Computed values

Calculations on Y₂Ag₂Al₃ (space group No. 12) with HSE06 yield a computed VBM–CBM gap of 0.0 eV.
Calculations on SrMoPO₂ (space group No. 123) (at a pressure of 4 GPa) with PET-MAD-S 1.6 (machine-learned potential) yield a cell volume per atom of 15 Å³ per atom.
Calculations on SrBi₂O₄ (space group No. 12) ((100) biaxial strain, ε = -1%) with rev-vdW-DF2 (remark: doubtful) yield a hole effective mass m_h* harmonically averaged over directions of 2.044 mₑ.
Calculations on Li₂HgGeS₃Se (space group No. 8) with OFR2 (remark: doubtful) yield a hole effective mass m_h* harmonically averaged over directions of 0.580 mₑ.
Calculations on R-diniobium pentoxide (space group No. 12) (-1.2% axial strain in the [001] direction) with r²SCAN yield a CBM effective mass of 0.60 mₑ. Measurements on unstrained Nb2O5 (phase not stated) find an electron mass of 3 m_e (density-of-states).
Calculations on Ce2Ru2Al2C (space group C2/m) (-0.5% uniaxial strain along [100]) with HSEsol yield a computed VBM–CBM gap of 0.0 eV.
With PBEsol+DMFT, we obtain for NiPtPdCu (space group No. 216) a largest screened d-shell local moment in the paramagnetic phase of 0.648 μB, a largest unscreened (instantaneous) d-shell local moment of 1.073 μB and an effective mass enhancement of 1.742.
With PBEsol, we obtain for Sc₂Co₃Ir₃B₄ (space group No. 191) (+1.12% [11̄00]/[0001] shear strain) a density of states N(E) averaged over approximately E_F ± 0.4 eV of 0.547 states/eV per atom, a largest single-site spin moment (m_max) of 0.000 μB, a strain energy per atom of 0.609 meV/atom and a tangential stress of 1.522 GPa.
Calculations on Sr₄N₄ClF (space group No. 5) with r²SCAN yield a crystal density of 4.047 g cm⁻³, a mean nearest-neighbour (NN) spacing of 2.039 Å, a cell parameter a of 14.09 Å, a unit cell dimension b of 4.114 Å, a lattice parameter c of 6.727 Å and a conventional unit cell angle β of 104.0 deg.
With r2SCAN+D3(BJ), we obtain for C₅Cl₂BrI₂N (space group No. 14) a formation enthalpy of 0.0 eV atom⁻¹.
With rVV10, we obtain for MnIrCoAl (space group No. 129) (+1.6% axial strain in the [001] direction) a cell volume per atom of 13 Å³ per atom.
With r²SCAN, we obtain for AuAsSe (space group No. 11) (remark: doubtful) a longest Se–neighbour distance in the first coordination sphere of 3.232 Å.